- NaMo3Re3Te6Se2 (R3): r²SCAN+rVV10 formation energy from the elements -0.4 eV per atom
- MoO2F2 (Cmcm): r2SCAN meta-GGA formation energy from the elements -2.4 eV per atom; vs experiment: MoO2F2 (phase not stated): formation enthalpy -1200 kJ/mol (298 K)
- BeSiP2 (I-42d): r2SCAN meta-GGA formation energy from the elements -0.5 eV per atom
- TaVMnCo2NiSb3 (Cm): r2SCAN meta-GGA formation energy from the elements -0.3 eV per atom
- Li3Se4 (P-6m2): r²SCAN+D4 formation energy from the elements -0.8 eV per atom
- dinickel trioxide (Ni2O3) (C2/m): r²SCAN+U formation energy from the elements -0.9 eV per atom; vs experiment: Ni2O3 (phase not stated): formation enthalpy -1.015 eV/atom
- LiTi3Pt2O (Fd-3m): r2SCAN meta-GGA formation energy from the elements -1.4 eV per atom
- HfZrSe2S4 (Pm): r²SCAN+rVV10 formation energy from the elements -1.4 eV per atom